Calculated properties

| formula | case | method | remark | log10 of the rate of crossing the barrier in s⁻¹ (from the gas at 1 Torr, per free site, 25 °C) | log10 of the rate of crossing the barrier in s⁻¹ (from the gas at 1 Torr, per free site, 250 °C) | log10 of the rate of crossing the barrier in s⁻¹ (from the gas at 1 Torr, per free site, 600 °C) | log10 of the rate constant of crossing the barrier in s⁻¹ (from the adsorbed state, 25 °C) | log10 of the rate constant of crossing the barrier in s⁻¹ (from the adsorbed state, 250 °C) | log10 of the rate constant of crossing the barrier in s⁻¹ (from the adsorbed state, 600 °C) |
|---|---|---|---|---|---|---|---|---|---|
| α-cristobalite SiO2(101) with a surface OCH3 density of 4.9 nm⁻² | etch step (*O)3Si(OCH3) + HF(g) → (*O)2SiF(OCH3) + *OH (HF breaking the Si-O back bond), lateral cell size: 1.63 nm² | transition-state theory on HSE06-D3(BJ)//r2SCAN+rVV10 with a CCSD(T) cluster correction | r2SCAN+rVV10 missed its lab check on barriers | -16.7 | -8.6 | -4.2 | -13.0 | -2.3 | 3.3 |